DFT results

1. HgSbTeI [Cm], (010) surface, 6.4 Å film: TASK VBM depth below vacuum 5.1 eV